Calculated properties

sodium uranate(V) (Pnma, no. 62) by r2SCAN+U -> EFG tensor eigenvalue Vzz for Na -0.72 ×10²¹ V/m², Na-site field-gradient asymmetry parameter 0.27, size of the Na NMR quadrupolar coupling CQ 1.81 MHz, maximum sodium nuclear quadrupole resonance (NQR) frequency 0.918 MHz
La2Pd2AsP (P-6m2) by r²SCAN -> abs. cross section per particle volume (small sphere in water, 400–700 nm) 13 μm²/μm³, abs. cross section per particle volume (small sphere in water, 700–1350 nm) 1.7 μm²/μm³